DFT results

OH-terminated wz-CoO(0001), 5.7 bridge-bonded OH per nm², a model for cobalt's native oxide, reaction Ru(acac)2(CO)2 → RuC12H14O6* (in which the surface's O-H bond parts; Ru(acac)2(CO)2 = bis(acetylacetonato)dicarbonylruthenium), lateral cell area: 1.40 nm²
functional: HSE06-D3(BJ)//r2SCAN+rVV10
remark: r2SCAN+rVV10 missed its lab check on barriers
transition-state energy (relative to the separated reactants): 0.00 eV

bare NiSi(010), in the setting Pnma, whose b is the shortest axis, reaction Hf(NMe2)4 → C8H23HfN4* + H* (by C-H scission; Hf(NMe2)4 = tetrakis(dimethylamido)hafnium) at a full inhibitor layer of butanethiol (bound by BuSH → C4H9S* + H*; 4.4 per nm²), less one molecule per cell,, 1.13 nm² cell
functional: r2SCAN+rVV10
remark: not checked against measurements; the inhibitors move aside, over an unknown barrier; the reference layer relaxed to a lower form; the slab has a lower form
transition-state energy (relative to the separated reactants): 1.24 eV
shift of the transition-state energy by the inhibitor (inhibited less uninhibited surface, each at its best site): 3.67 eV

clean Ru(10-10), reaction RuO4 → RuO3* + O*, lateral cell area: 0.92 nm²
functional: optB88-vdW//r2SCAN+rVV10
remark: r2SCAN+rVV10 missed its lab check on barriers; a higher saddle may lie on the way; its electronic state is in doubt; other bonds change too; r2SCAN+rVV10's magnetism here may be an artefact
transition-state energy (relative to the separated reactants): -6.57 eV

bare Mo(110), reaction Mo(PhEt)2 → Mo(PhEt)* + PhEt* (Mo(PhEt)2 = bis(ethylbenzene)molybdenum) at a full inhibitor layer of acetylacetone (enol) (bound by Hacac → C5H7O2* + ½ H2; 3.3 per nm²), less one molecule per cell,, 1.54 nm² cell
functional: optB88-vdW//r2SCAN+rVV10
remark: not checked against measurements; from a constrained structure, not a true saddle; the top may be a constrained point on the way into the layer
transition-state energy (relative to the separated reactants): 1.73 eV

amorphous SiO2 with 4.1 OH per nm², reaction O-H* + Ru(EtCp)2 → O-Ru(EtCp)* + EtCpH (Ru(EtCp)2 = bis(ethylcyclopentadienyl)ruthenium) at a full inhibitor layer of (dimethylamino)dimethyl(octyl)silane (bound by SiMe2(nOct)(NMe2) + H* → SiC10H23* + C2H7N; 2.8 per nm²), less one molecule per cell,, 1.45 nm² cell
functional: optB88-vdW//r2SCAN+rVV10
remark: not checked against measurements; an unconfirmed saddle; one patch of a glass that a learned potential made; the reference layer relaxed to a lower form; the slab has a lower form
transition-state energy (relative to the separated reactants): 0.72 eV
activation barrier (from the adsorbed state): 1.92 eV

amorphous Al2O3 with 7.2 OH per nm², reaction Mo(CO)6 → Mo(CO)5* + CO at a full inhibitor layer of trimethoxy(phenyl)silane (bound by SiPh(OMe)3 + H* → SiC8H11O2* + CH4O; 1.8 per nm²), 1.11 nm² cell
functional: optB88-vdW//r2SCAN+rVV10
remark: not checked against measurements; one patch of a glass that a learned potential made; the slab has a lower form
transition-state energy (relative to the separated reactants): 1.08 eV
activation barrier (from the adsorbed state): 1.85 eV
reaction energy (from the separated reactants to the adsorbed products): 1.08 eV
reaction energy (from the separated reactants to the separated products): 0.68 eV

clean W(110), reaction Mo(NtBu)2(NMe2)2 → Mo(NtBu)2(NMe2)* + NMe2* (Mo(NtBu)2(NMe2)2 = bis(tert-butylimido)bis(dimethylamido)molybdenum) at a full inhibitor layer of aniline (bound by aniline → C6H6N* + ½ H2; 2.7 per nm²), less one molecule per cell,, lateral cell area: 1.48 nm²
functional: r2SCAN+rVV10
remark: not checked against measurements; an unconfirmed saddle
transition-state energy (relative to the separated reactants): -0.17 eV
activation barrier (from the adsorbed state): 1.08 eV
shift of the transition-state energy by the inhibitor (inhibited less uninhibited surface, each at its best site): 5.27 eV

hydroxylated monoclinic ZrO2(-111), with 4.5 bridging OH per nm², reaction O-H* + MoCl5 → O-MoCl4* + HCl at a full inhibitor layer of butanal (bound by butanal + H* → C4H9O*; 3.0 per nm²), less one molecule per cell,, 1.33 nm² cell
functional: optB88-vdW//r2SCAN+rVV10
remark: not checked against measurements
transition-state energy (relative to the separated reactants): -0.99 eV
activation barrier (from the adsorbed state): 0.64 eV
shift of the transition-state energy by the inhibitor (inhibited less uninhibited surface, each at its best site): 0.88 eV
reaction energy (from the separated reactants to the adsorbed products): -1.89 eV
reaction energy (from the separated reactants to the separated products): -1.53 eV